Calculated properties

Compound	Space group	System	Theory	Remark	Result
CoMo2Ti3	#123	Ti_Co× defect, 24-site supercell	r2SCAN meta-GGA	doubtful	density of electronic states g(E) within roughly 0.4 eV on either side of the Fermi level 1.085 states/eV per atom; spin polarization near E_F -1.81 %; largest atomic spin magnetic moment 1.149 Bohr magnetons
Fe5Co2Ni	Pm	neutral Ni-on-Fe antisite (next to 1 Co, 5 Fe and 2 Ni), 32-atom cell	DFT (PBEsol)	-	density of electronic states g(E) within roughly 0.4 eV on either side of the Fermi level 1.021 states/eV per atom; spin polarization near E_F -40.50 %; M_tot per cell 65.28 Bohr magnetons; largest atomic spin magnetic moment 2.633 Bohr magnetons
Cr5MnSi2	P-4m2	neutral Si vacancy, 32-atom cell	r2SCAN meta-GGA	-	density of electronic states g(E) within roughly 0.4 eV on either side of the Fermi level 0.727 states/eV per atom
GaZnPdRh	#99	Pd_Zn× defect, 32-site supercell	r2SCAN meta-GGA	-	density of electronic states g(E) within roughly 0.4 eV on either side of the Fermi level 0.294 states/eV per atom
In3Hf12Mg	#123	-	DFT (PBEsol)	-	density of electronic states g(E) within roughly 0.4 eV on either side of the Fermi level 0.822 states/eV per atom
Ni4Ca2PAs3	#115	-	DFT (PBEsol)	-	density of electronic states g(E) within roughly 0.4 eV on either side of the Fermi level 0.580 states/eV per atom
Ag5Pb2O6	P-31m	Cd substituting for Ag (3-fold site), 1 in 10	r2SCAN meta-GGA	-	density of electronic states g(E) within roughly 0.4 eV on either side of the Fermi level 0.136 states/eV per atom
VTi4C2N3	#160	-	r2SCAN+SOC	-	density of electronic states g(E) within roughly 0.4 eV on either side of the Fermi level 0.394 states/eV per atom
Mn2Fe2PdNi5	Pmmm	-	DFT-LDA	-	density of electronic states g(E) within roughly 0.4 eV on either side of the Fermi level 1.303 states/eV per atom; spin polarization near E_F 10.68 %; largest atomic spin magnetic moment 2.493 Bohr magnetons
AlPt5Mg4	#123	Zn_Al defect, site fraction 1/4	r2SCAN meta-GGA	-	density of electronic states g(E) within roughly 0.4 eV on either side of the Fermi level 0.230 states/eV per atom
A15 W	-	Mo_W defect (12-fold site), site fraction 1/32	r2SCAN meta-GGA	-	density of electronic states g(E) within roughly 0.4 eV on either side of the Fermi level 0.381 states/eV per atom
Ga3Nb3Ti7Sb3	#189	-	HSE06 hybrid DFT	doubtful: the average over energy may be far from the value at the Fermi level itself, and can even change the other way	density of electronic states g(E) within roughly 0.4 eV on either side of the Fermi level 0.586 states/eV per atom
Ni4SrO8	#166	Hf_Ni defect (site 1 of 2), site fraction 1/8	DFT (PBEsol)	-	density of electronic states g(E) within roughly 0.4 eV on either side of the Fermi level 0.486 states/eV per atom; spin polarization near E_F 45.21 %; M_tot per cell 3.916 Bohr magnetons; largest atomic spin magnetic moment 0.731 Bohr magnetons
Al6Cu4CaSr	#191	-	r2SCAN meta-GGA	doubtful	density of electronic states g(E) within roughly 0.4 eV on either side of the Fermi level 0.297 states/eV per atom
ScPd5S	P4/mmm	-	LDA (VWN)	-	density of electronic states g(E) within roughly 0.4 eV on either side of the Fermi level 0.428 states/eV per atom
NbRuC	P4/nmm	-	DFT (PBEsol)	-	density of electronic states g(E) within roughly 0.4 eV on either side of the Fermi level 0.642 states/eV per atom; polycrystalline shear modulus in the Voigt-Reuss-Hill approximation 175.8 GPa; Hill-averaged Young's modulus 439.7 GPa; second-order elastic constant C11 479.8 GPa; second-order elastic constant C12 234.1 GPa; second-order elastic constant C13 170.8 GPa
PtAu	P63/mmc	(10-10) surface, 9.7 Å film	HISS	doubtful	density of electronic states g(E) within roughly 0.4 eV on either side of the Fermi level 0.434 states/eV per atom
Hf2ZrCN2	C2/m	-	r2SCAN meta-GGA	-	density of electronic states g(E) within roughly 0.4 eV on either side of the Fermi level 0.248 states/eV per atom
Sn2NiSrGe	#107	Ni_Ge× defect, 25-site supercell	r2SCAN+rVV10	-	density of electronic states g(E) within roughly 0.4 eV on either side of the Fermi level 0.405 states/eV per atom
Co2MoTi3Si3	#38	Nb_Ti defect (site 2 of 2), site fraction 1/12	DFT (PBEsol)	-	density of electronic states g(E) within roughly 0.4 eV on either side of the Fermi level 0.569 states/eV per atom
SnAu5	#155	Ni_Sn defect, site fraction 1/4	HSE06 hybrid DFT	doubtful: a missing or small moment may come from starting with too little spin, or none	density of electronic states g(E) within roughly 0.4 eV on either side of the Fermi level 0.324 states/eV per atom
Ti2NaO4	#227	-	DFT-LDA	-	density of electronic states g(E) within roughly 0.4 eV on either side of the Fermi level 0.347 states/eV per atom
Nb2Mo3Se10	-	Ta substituting for Nb (site 2 of 2) in a sheet, 1 in 4	DFT (PBEsol)	-	density of electronic states g(E) within roughly 0.4 eV on either side of the Fermi level 0.385 states/eV per atom
Au9MnMg2	#123	-	HSE06 hybrid DFT	-	density of electronic states g(E) within roughly 0.4 eV on either side of the Fermi level 0.237 states/eV per atom; spin polarization near E_F -8.73 %; largest atomic spin magnetic moment 4.584 Bohr magnetons
Ga6Pd5NiHf6	#174	pair in the middle configuration	r2SCAN meta-GGA	-	density of electronic states g(E) within roughly 0.4 eV on either side of the Fermi level 0.369 states/eV per atom; pair interaction energy (negative = attractive) -0.019 eV
Ni2YCaAs2	#194	-	r2SCAN meta-GGA	-	density of electronic states g(E) within roughly 0.4 eV on either side of the Fermi level 0.499 states/eV per atom
CaMg3Bi3	R-3	neutral Mg vacancy, 28-atom cell	DFT (PBEsol)	-	density of electronic states g(E) within roughly 0.4 eV on either side of the Fermi level 0.288 states/eV per atom
Hf5S6Te4	#156	Se_S defect (site 2 of 6), site fraction 1/18	DFT-LDA	doubtful: the average over energy may be far from the value at the Fermi level itself, and can even change the other way	density of electronic states g(E) within roughly 0.4 eV on either side of the Fermi level 0.274 states/eV per atom
Hf3C2Sb	P63/mmc	neutral Hf vacancy (3-fold site), 48-atom cell	HSE06 hybrid DFT	-	density of electronic states g(E) within roughly 0.4 eV on either side of the Fermi level 0.269 states/eV per atom
HfScN2	#123	Sn_Hf defect, site fraction 1/8	HSE06 hybrid DFT	-	density of electronic states g(E) within roughly 0.4 eV on either side of the Fermi level 0.204 states/eV per atom
pyrite-type IrO2	-	Zn_Ir defect, site fraction 1/16	HSE06 hybrid DFT	-	density of electronic states g(E) within roughly 0.4 eV on either side of the Fermi level 0.462 states/eV per atom
Ir5Ru9	#156	Co_Ru defect (site 4 of 9), with 11.1% cobalt	r2SCAN meta-GGA	-	density of electronic states g(E) within roughly 0.4 eV on either side of the Fermi level 0.877 states/eV per atom; spin polarization near E_F -2.70 %; largest atomic spin magnetic moment 1.964 Bohr magnetons